Computed values

1. GaN(10-10) with each surface Ga terminated by one F and each surface N by one H, etch step *GaF + HF(g) → *GaF-F + H (on 1 N) (HF splitting its H-F bond), lateral cell size: 0.99 nm²: r2SCAN+rVV10 highest occupied level of the slab (before the step, relative to vacuum) -8.09 eV, lowest unoccupied level of the slab (before the step, relative to vacuum) -5.20 eV, change in the cell's outward dipole (with the products adsorbed, from the surface before the step) -0.05 e Å
2. H/Si(111) at a coverage of one H on every top-layer Si atom, etch step (*Si)GeBr3 + HBr(g) → *SiH + GeBr4(g) (HBr breaking the last Ge-Si back bond), lateral cell size: 1.15 nm²: r2SCAN+rVV10 (remark: its k-points omit Γ, so the gap may be too wide) highest occupied level of the slab (before the step, relative to vacuum) -5.66 eV, lowest unoccupied level of the slab (before the step, relative to vacuum) -4.23 eV, highest occupied level of the slab (after the step, with any gaseous product gone, relative to vacuum) -5.05 eV, lowest unoccupied level of the slab (after the step, with any gaseous product gone, relative to vacuum) -3.62 eV
3. β-Si3N4(0001) slab with 6.0 NH2 and 6.0 NH surface sites per nm², reaction N-H* + Ta(NtBu)(NMe2)3 → N-Ta(NtBu)(NMe2)2* + HNMe2 (first ligand exchange), computational cell spanning 1.50 nm^2: r2SCAN+rVV10 highest occupied level of the slab (after the step, with any gaseous product gone, relative to vacuum) -4.28 eV, lowest unoccupied level of the slab (after the step, with any gaseous product gone, relative to vacuum) -0.81 eV, change in the cell's outward dipole (after the step, with any gaseous product gone, from the surface before the step) -0.04 e Å
4. hydroxylated α-cristobalite SiO2(101) (single silanols, 4.9 OH/nm²), reaction O-SnMe(NMe2)2* + NH3 → O-SnMe(NH2)(NMe2)* + HNMe2 (co-reactant's ligand exchange; following O-H* + SnMe(NMe2)3 → O-SnMe(NMe2)2* + HNMe2; the grafted Sn is bonded to one O of the surface), computational cell spanning 1.63 nm^2: r2SCAN+rVV10 highest occupied level of the slab (before the step, relative to vacuum) -5.52 eV, lowest unoccupied level of the slab (before the step, relative to vacuum) -1.29 eV, change in the cell's outward dipole (at the transition state, from the surface before the step) 0.06 e Å
5. otherwise clean AlN(11-20) surface, reaction NH3(g) + C2H5* → NH2* + C2H6(g) (exchange with a surface group; the molecule's H atom bonds to the surface group's C atom, and the rest of the molecule stays on the surface) at a surface Al atom, H on an adjacent N atom, 1.07 nm² surface cell: r2SCAN+rVV10 (remark: its k-points omit Γ, so the gap may be too wide) highest occupied level of the slab (before the step, relative to vacuum) -5.60 eV, lowest unoccupied level of the slab (before the step, relative to vacuum) -2.32 eV, highest occupied level of the slab (after the step, with any gaseous product gone, relative to vacuum) -5.50 eV
6. otherwise H-covered Si(001)-2×1, with its top layer of Ge, reaction B(C2H5)2* → BH(C2H5)* + C2H4(g) (β-hydride elimination; the group's β H atom goes to the B atom that bore the alkyl) at the two atoms of one dimer (Ge-B(C2H5)2 and Ge-H), 2.36 nm² cell: r2SCAN+rVV10 (remark: its k-points omit Γ, so the gap may be too wide) highest occupied level of the slab (before the step, relative to vacuum) -5.10 eV, lowest unoccupied level of the slab (before the step, relative to vacuum) -3.09 eV, highest occupied level of the slab (after the step, with any gaseous product gone, relative to vacuum) -5.18 eV, lowest unoccupied level of the slab (after the step, with any gaseous product gone, relative to vacuum) -3.18 eV
7. clean AlAs(110), reaction Sb2(g) → Sb2* (adsorption of a growth species), 1.36 nm² cell: r2SCAN+rVV10 (remark: its k-points omit Γ, so the gap may be too wide) highest occupied level of the slab (before adsorption, relative to vacuum) -5.81 eV, lowest unoccupied level of the slab (before adsorption, relative to vacuum) -3.96 eV, highest occupied level of the slab (with the molecule adsorbed, relative to vacuum) -5.35 eV, lowest unoccupied level of the slab (with the molecule adsorbed, relative to vacuum) -3.83 eV
8. hydroxylated α-Al2O3(0001), with 15.3 bridging OH per nm², reaction O-H* + Pt(acac)2 → O-Pt(acac)* + Hacac (first ligand exchange), 1.37 nm² cell: r2SCAN+rVV10 highest occupied level of the slab (before the step, relative to vacuum) -5.57 eV, lowest unoccupied level of the slab (before the step, relative to vacuum) -0.60 eV, highest occupied level of the slab (after the step, with any gaseous product gone, relative to vacuum) -4.62 eV, lowest unoccupied level of the slab (after the step, with any gaseous product gone, relative to vacuum) -1.71 eV
9. bare GaP(110), etch step *GaF2 + F2(g) → *GaF2-F + F (on 1 P), where F is shared with Ga (F2 splitting its F-F bond; once the site has reacted with 2 F2), 1.25 nm² cell: r2SCAN+rVV10 (remark: its k-points omit Γ, so the gap may be too wide) highest occupied level of the slab (before the step, relative to vacuum) -6.63 eV, lowest unoccupied level of the slab (before the step, relative to vacuum) -4.75 eV
10. (100) face of germanium in the 2×1 reconstruction, with each dimer passivated by one OH and one H and OH confined to one side of the row, etch step (*Ge)2(*GeH)Ge(OH) + HF(g) + H2O(g) → (*Ge)2GeF(OH) + *GeH2 + H2O(g) (HF breaking the Ge-Ge dimer bond, with H2O as the proton's relay), at the Ge initially bonded to O at 1.80 Å and to Ge at 2.44, 2.45 and 2.51 Å, breaking its 2.51 Å bond, 1.28 nm² cell: r2SCAN+rVV10 (remark: its k-points omit Γ, so the gap may be too wide) highest occupied level of the slab (before the step, relative to vacuum) -5.08 eV, lowest unoccupied level of the slab (before the step, relative to vacuum) -3.68 eV, highest occupied level of the slab (after the step, with any gaseous product gone, relative to vacuum) -5.13 eV